Simulation summary

* hydroxylated (001) surface of anatase TiO₂ with 4.7 terminal OH groups per nm², surface O atom (bonded to 2 Ti, and to Si of the adsorbate; 0.9 Å below the adsorbate-free surface's top heavy atom) beside intact adsorbed SiH2Cl2, adsorbate coverage of 0.78 per nm²: r2SCAN+rVV10 (remark: the real surface's full reconstruction is left out; partly dissociated, with a bond stretched by over 18%) shortest bond length O-Ti 1.99 Å, longest bond length O-Ti 2.11 Å, bond length O-Si (to the adsorbate) 1.65 Å